Simulation summary

Task: estimate the DFT (PBEsol) result for the (110) face of Y₈Zn₂In (No. 12) (thickness t = 14.4 Å).
Answer: E_surf 1.1 J m-2

Q: What does PET-OMat-S (machine-learned potential) give for the (101) face of W₅Mo₄ (No. 139) (thickness t = 11.9 Å)?
A: The E_surf is 3.3 J m-2.

Task: estimate the WC result for the (100) face of NiSi₂P₃ (No. 44) (thickness t = 3.5 Å).
Answer: E_surf 0.9 J m-2

Task: estimate the SCAN+rVV10 result for the (110) face of B2 ScIr (thickness t = 13.5 Å) (remark: doubtful: it includes the strain energy of another functional's geometry).
Answer: E_surf 2.4 J m-2